r2SCAN predicts that In3Al2N4As in Imm2 (+1.6% biaxial strain in the (001) plane) has a volume per atom of 15.6 Å3/atom.
HSE06 gives CsGeSbI6 in P312 a heat of formation of -0.73 eV/atom.
MACE-MPA-0 (machine-learned potential) gives CoPd4Ni2Cu in P4mm a volume per atom of 13.5 Å3/atom.
SCAN+rVV10 gives FeCoAl2 in P4/mmm (remark: doubtful) a heat of formation of -0.54 eV/atom.
r2SCAN+D3(BJ) gives CuNCO in P21/m (+1.5% biaxial strain in the (001) plane) (remark: doubtful) an electron band mass of 1.46 m₀.
r2SCAN+SOC gives SnWS2Se2 in Pm (at 4 GPa) a DOS near EF (about ±0.2 eV) of 0.235 states/eV per atom.
HSE06 predicts that Hf2MnPt9 in P4/mmm (spins alternating (110) planes) has a calculated band-gap energy of 0.00 eV.
PBEsol gives CaMgMo2N6 in P1 (remark: doubtful: it relaxed to a cell whose proportions differ from the given one's by over 8%) an electron band mass of 0.72 m₀.
HSE06 gives FePt5Zn4 in P4/mmm a heat of formation of -0.69 eV/atom.
r2SCAN predicts that LaCuIn in P63/mmc (on the lattice of LaZnIn) has a calculated band-gap energy of 0.00 eV.
r2SCAN predicts that Mg2SnGe2O8 in C2/m (remark: doubtful) has a directional harmonic mean hole mass ⟨1/mh*⟩⁻¹ of 2.902 m₀.
PET-MAD-S 1.6+D3(BJ) (machine-learned potential) predicts that CAtN in R3m has a c44 of 1.60 GPa and a Hill-averaged Poisson ratio of 0.272.